First-principles data

With DD-r2SCAN, we obtain for the Mg_Ga–Cd_Ga pair in GaN (gallium nitride) (total magnetization (μB): 2 for q = 0, 1 for q = -1) a total mass-weighted distortion ΔQ (0/-1) of 1.39 amu^½ Å and a maximum atomic displacement between charge states 0 and -1 of 0.07 Å. With HSE06 on r2SCAN geometries, we obtain for an O atom (bonded to 3 Ga; 3.28 Å from the defect) at an O vacancy (charge +2; the missing O was bonded to 3 Ga; nearest metals Ga at 1.8 Å, Ga at 2.5 Å, Ga at 2.5 Å, Ga at 2.5 Å and Ga at 3.1 Å) in a-Ga2O3 (remark: such values missed their lab check; a learned potential made the glass; includes a lasting rearrangement of the glass) a ¹⁷O C_Q of 5.61 MHz. With r2SCAN+rVV10, we obtain for the reaction O-H* + ZnEt2 → O-ZnEt* + C2H6 (first ligand exchange) on Ge(100)-(2×1):OH,H with one OH and one H per dimer and the OH groups aligned along one side of the row (A = 1.28 nm² per surface cell) a TS distance between the H and C atoms that become bonded of 1.44 Å, a TS distance between the Zn and O atoms that become bonded of 2.23 Å, a TS bond length of the O–H bond that is cleaved of 1.21 Å, a TS bond length of the Zn–C bond that is cleaved of 2.14 Å and a lower bound on the imaginary vibrational wavenumber of the transition state of 1165 cm-1. With HSE06 ΔSCF on r2SCAN geometries, we obtain for an In atom (with a share of the trapped electrons; neighbours O at 2.19, 2.22, 2.26 and 2.27 Å; nearest metal In at 2.85 Å; 2.15 Å from the defect) at an O vacancy (charge 0; the missing O was bonded to 3 In and 1 Zn; nearest metals In at 2.0 Å, In at 2.1 Å, In at 2.5 Å, Zn at 2.8 Å and In at 3.0 Å) in amorphous In-Zn oxide (In:Zn = 2:1) (remark: not checked against measurements; a learned potential made the glass; it may ionize in a larger cell) a ΔBE(In 3d) relative to the In mean in the defect-free film of -0.37 eV. Calculations on Ag at the Σ7 (321) symmetric tilt boundary with a [-111] tilt axis in bcc molybdenum (on Mo sites, solute coverage 5.38 atoms/nm²) with LAK + Landauer transport (remark: the same calculation in r2SCAN missed its lab check on pure metals' clean boundaries; the solute changed the boundary's structure; may not be converged) yield a change in specific resistance relative to the clean grain boundary of 0.273 fΩ m², a specific resistance of 1.08 fΩ m², a ⟨R⟩, average electron reflection probability of 55.2 % and a ballistic Landauer conductance per unit area of 0.5134 ×10¹⁵ S/m². Calculations on a Zn atom (bonded to 4 O at 1.90 to 2.17 Å) in amorphous In-Ga-Zn oxide (In:Ga:Zn = 1:2:1) (defect-free, quenched sample 7) with r2SCAN with semicore states (remark: such values missed their lab check; a learned potential made the glass) yield an electric quadrupole interaction constant C_Q(⁶⁷Zn) of 27.3 MHz. Calculations on the product-complex minimum on the gas-phase potential energy surface for the protolysis PtF5I + HI → PtF4I2 + HF (multiplicity = 3) with ωB97X-D3(BJ) yield an entropy with respect to the infinitely separated reactants (298 K, 1 bar) of -123.1 J/(mol K), a F–H bond length (additional bond between the reactants) of 1.39 Å, a F–H Mayer BO (additional inter-reactant bond) of 0.20, a F–I bond length (additional bond between the reactants) of 2.59 Å, a F–I Mayer BO (additional inter-reactant bond) of 0.21 and an I···I separation in the additional bonding interaction between the two reactants of 5.11 Å. With HSE06-D3(BJ)//r2SCAN+rVV10 with a ωB97M-V cluster correction, we obtain for the reaction B-O-H* + Sn(NMe2)4 → B-O-Sn(NMe2)3* + HNMe2 (next cycle's ligand exchange; following O-H* + BCl3 → O-BCl2* + HCl and then O-BCl2* + H2O → O-BCl(OH)* + HCl and then O-BCl(OH)* + H2O → O-B(OH)2* + HCl; the grafted B is bonded to one O of the surface) on SiO2(101) (α-cristobalite, 4.9 single silanols/nm²) (in-plane supercell area of 1.63 nm²) (remark: not checked against measurements) an E(pre-reaction complex) − E(surface) − E(gas-phase reactant) of -1.58 eV, a reaction energy from separated reactants to separated products of -0.74 eV, a ΔE (separated reactants → adsorbed products, before desorption) of -2.31 eV and a desorption energy E_des of the gaseous product of 1.57 eV. With r²SCAN, we obtain for an H atom (neighbours In at 1.75 Å (which has 5 O); nearest O at 2.72 and 2.82 Å) at an O vacancy holding one H (charge -1; as H on metal; the missing O was bonded to 4 In; nearest metals In at 2.0 Å, In at 2.5 Å, In at 2.5 Å, Ga at 2.7 Å and In at 3.2 Å) in amorphous multicomponent oxide with In, Ga and Zn cations in a mole ratio of 10:1:1 (remark: such values missed their lab check, which had only other elements; a learned potential made the glass; it may ionize in a larger cell; metals trap two of the electrons, and in HSE06 such forms are almost never as stable as charge +1; includes a lasting rearrangement of the glass) a ²H quadrupolar coupling constant (C_Q) of 0.057 MHz and an asymmetry parameter of the nuclear quadrupole interaction of 0.03. Calculations on the metal atom (of those within 4 Å) whose 1s level changes most at an O vacancy (charge +2) in InGaZnO4 (amorphous, low density, 5.53 g/cm³) with r²SCAN (remark: such values missed their lab check; a learned potential made the glass; some sites include a lasting rearrangement of the glass) yield a site-averaged magnitude of the ⁶⁷Zn NMR quadrupolar coupling C_Q (9 such Zn sites) of 41.4 MHz, a ⁶⁷Zn NMR quadrupolar coupling magnitude abs(C_Q), lowest of 9 Zn sites of 23.4 MHz, a ⁶⁷Zn C_Q magnitude (max of 9 Zn sites) of 53.8 MHz, a 1σ spread in the magnitude of C_Q(⁶⁷Zn) across 9 Zn sites of 11.3 MHz, a size of the quadrupole coupling C_Q of ⁶⁷Zn, mean over the 6 sites where it's bonded to 3 O of 48.4 MHz and a size of the quadrupole coupling C_Q of ⁶⁷Zn, mean over the 3 sites where it's bonded to 4 O of 27.2 MHz. Calculations on an O atom (neighbours Ga at 2.01 Å (which has 4 O), In at 2.17 Å (5 O), In at 2.19 Å (6 O), In at 2.22 Å (5 O); 1.63 Å from the defect) at an O vacancy (charge +2; the missing O was bonded to 4 In; nearest metals In at 2.1 Å, In at 2.2 Å, In at 2.2 Å, In at 2.2 Å and Ga at 3.4 Å) in amorphous In-Ga oxide (In:Ga = 1:1) with LAK with a full core hole on r2SCAN geometries (remark: such values missed their lab check; a learned potential made the glass) yield an O K-edge XAS onset shift vs. the same atom in the defect-free structure of 0.11 eV and an E_centroid(with defect) − E_centroid(without defect) for the same atom's O K-edge absorption of -0.26 eV. With LDA on r2SCAN+rVV10 geometries, we obtain for a ferroelectric Pca2_1 Hf0.5Zr0.5O2(001) film sandwiched between W(110) electrodes under short-circuit conditions (8 cation planes thick, ordered alloy, bcc W strained to fit the film, single domain, polarization counted from cubic fluorite, with Ge in place of all the outermost cations at its top interface, polarized away from the top interface) (remark: the same calculation in HSE06 missed its lab check; an interface reacted) a Φ_n (P pointing away from the interface) of 2.37 eV, an electron barrier height for polarization directed toward the interface of 1.70 eV, a φ_Bp at the interface where P points from the electrode into the film of 1.65 eV and a hole SBH at the interface on the head side of the polarization vector of 2.33 eV.